Within DFT (r2SCAN), the (001) surface of Ta2W (I4/mmm) is found to have a γ_surf of 2.86 J/m2.

Within r2SCAN+rVV10, the (101) surface of Zn2SiSe4 (I-42m) is found to have a γ_surf of 0.44 J/m2.

Within DFT (r2SCAN), orthorhombic intermetallic CaAg2Ga(100) surface (Pnma) is found to have a γ_surf of 0.95 J/m2.

cubic intermetallic MgAu7(331) surface (Fm-3m) was studied in r2SCAN+rVV10, where its γ_surf equals 1.32 J/m2.

monoclinic rubidium carbonate(001) surface (P21/c) was studied in r2SCAN+rVV10, where its γ_surf equals 0.35 J/m2.

A (110)-oriented surface of orthorhombic HfMoSi (hafnium molybdenum silicide) (Pnma) was studied in DFT (r2SCAN), where its γ_surf equals 2.63 J/m2.

Within r2SCAN+rVV10, a (111)-oriented surface of monoclinic LiNdS2 (lithium neodymium sulfide) (P21/c) (remark: perhaps lowered by a distortion) is found to have a γ_surf of 0.78 J/m2.

tetragonal intermetallic ZrNbPd6(001) surface (P4/mmm) was studied in DFT (r2SCAN), where its γ_surf equals 1.68 J/m2.

Within DFT (r2SCAN), a (061)-oriented surface of orthorhombic Zr2CuGe4 (zirconium copper germanide) (Cmcm) is found to have a γ_surf of 1.37 J/m2.

Within DFT (r2SCAN), orthorhombic intermetallic CaMgZn(211) surface (Amm2) is found to have a γ_surf of 0.77 J/m2.

Within DFT (r2SCAN), hexagonal intermetallic Ca3Au5(11-20) surface (P-62m) is found to have a γ_surf of 0.87 J/m2.

hexagonal intermetallic BaPtBi(11-22) surface (P-6m2) was studied in r2SCAN+rVV10, where its γ_surf equals 0.72 J/m2.